Crystal & Symmetry & System & Functional & Specific surface energy [J/m2] & experiment \\
\hline
zinc-blende GaP & F-43m & (110) surface, 15.6 Å film & GGA-PBEsol & 0.87 & surface energy = 1.5 J/m² (single crystal, (110) face, indentation bend fracture) \\
Ga$_{2}$AlAs$_{3}$ & P3m1 & (11$\bar{2}$0)-oriented surface, slab thickness = 6.0 Å & r²SCAN & 0.81 & - \\
PtNiSi$_{2}$ & Pmn2$_{1}$ & (100)-oriented surface, slab thickness = 3.5 Å & GGA-PBEsol & 1.87 & - \\
sodium metatantalate & R3c & (11$\bar{2}$0)-oriented surface, slab thickness = 8.2 Å & CHGNet 0.3.0 (machine-learned potential) & 0.97 & - \\
orthorhombic nickel monogermanide & - & (001)-oriented surface, slab thickness = 8.8 Å & GGA-PBE & 1.38 & - \\
titanium orthosilicate & Cmmm & (100)-oriented surface, slab thickness = 15.6 Å & DFT-LDA & 1.15 & - \\
FeNiB$_{2}$ & Pmc2$_{1}$ & (010)-oriented surface, slab thickness = 11.8 Å & PET-OMat-S (machine-learned potential) & 2.32 & - \\
TlGaPAs & R3m & (11-20) surface, 4.1 Å film & GGA-PBEsol & 0.44 & - \\